Simulation summary

a-InGaZnO₄, O atom (bonded to 2 In and 1 Zn; 2.97 Å from the defect) at interstitial H (charge -1; as H on metal; nearest metals Zn at 1.6 Å, In at 1.9 Å, Zn at 2.6 Å, Ga at 3.0 Å and In at 3.3 Å) | HSE06 on r2SCAN geometries (remark: such values missed their lab check; a learned potential made the glass; usually not the lowest form at this charge) | ¹⁷O quadrupolar coupling constant C_Q: 5.25 MHz
a-InGaZnO (In:Ga:Zn = 1:1:2), O atom (bonded to 1 In, 1 Ga and 2 Zn; 3.67 Å from the defect) at an O vacancy holding two H (charge 0; as two H on metals; the missing O was bonded to 1 In and 3 Zn; nearest metals Zn at 1.8 Å, In at 2.1 Å, Zn at 2.1 Å, Zn at 2.6 Å and Zn at 3.5 Å) | LAK on r2SCAN geometries (remark: such values missed their lab check; a learned potential made the glass; the sign means little, as η is near 1) | ¹⁷O quadrupolar coupling constant C_Q: -1.83 MHz
a-InGaZnO (In:Ga:Zn = 2:1:2), O atom (bonded to 1 In and 3 Zn; 3.96 Å from the defect) at interstitial H (charge +1; as a hydroxyl; nearest metals Zn at 2.4 Å, In at 2.5 Å, Ga at 2.5 Å, Ga at 2.5 Å and Zn at 2.6 Å) | r²SCAN (remark: such values missed their lab check; a learned potential made the glass) | ¹⁷O quadrupolar coupling constant C_Q: 1.51 MHz | quadrupolar asymmetry parameter ηQ: 0.50
amorphous In-Ga-Zn oxide (In:Ga:Zn = 2:1:1), O atom (bonded to 2 In and 1 Zn; 3.20 Å from the defect) at an O vacancy (charge +2; the missing O was bonded to 2 In, 1 Ga and 1 Zn; nearest metals In at 2.1 Å, Zn at 2.4 Å, Ga at 2.4 Å, In at 2.7 Å and In at 3.5 Å) | r²SCAN (remark: such values missed their lab check; a learned potential made the glass; the structure isn't a minimum in HSE06) | ¹⁷O quadrupolar coupling constant C_Q: 6.40 MHz | quadrupolar asymmetry parameter ηQ: 0.36
amorphous In-Zn-O with In:Zn = 1:2, O atom (bonded to 3 In; to 3 In and 1 Zn without the defect; 3.13 Å from the defect) at interstitial H (charge +1; as a hydroxyl; nearest metals Zn at 2.4 Å, Zn at 2.6 Å, Zn at 2.6 Å, In at 2.7 Å and Zn at 2.8 Å) | r²SCAN (remark: such values missed their lab check; a learned potential made the glass) | ¹⁷O quadrupolar coupling constant C_Q: 3.67 MHz | quadrupolar asymmetry parameter ηQ: 0.36
a-InGaZnO (In:Ga:Zn = 1:2:1), O atom (bonded to 1 In and 2 Ga at 1.85 to 2.23 Å) (the higher in coupling of 2 such), defect-free quenched configuration #1 | r2SCAN with semicore states (remark: such values missed their lab check; a learned potential made the glass) | ¹⁷O quadrupolar coupling constant C_Q: 4.84 MHz
a-InGaZnO (In:Ga:Zn = 1:3:2), O atom (bonded to 1 In and 2 Ga; 2.75 Å from the defect) at an O vacancy holding one H (charge +1; as H on metal; the missing O was bonded to 3 Ga and 1 Zn; nearest metals Ga at 1.8 Å, Ga at 2.2 Å, Ga at 2.3 Å, Zn at 2.3 Å and Ga at 2.9 Å) | HSE06 on r2SCAN geometries (remark: such values missed their lab check; a learned potential made the glass) | ¹⁷O quadrupolar coupling constant C_Q: 5.70 MHz